DFT results

Crystal & System & Method & Remark & Result \\
\hline
substitutional Nb at a site 4.5 Å below the Pd(111) surface & - & r2SCAN+rVV10 on rescaled rev-vdW-DF2 geometries & the same calculation in rev-vdW-DF2 missed its lab check on pure metals & substitution energy of Nb for Pd relative to bulk Nb and bulk Pd -2.99 eV \\
Sn-for-Ru substitution in amorphous Ru$_{50}$Zr$_{50}$ & averaged over the different sites & PBEsol on r2SCAN geometries & not checked against measurements; a learned potential made the glass & ΔE$_{sub}$, reference: bulk Sn, bulk Ru -0.28 eV \\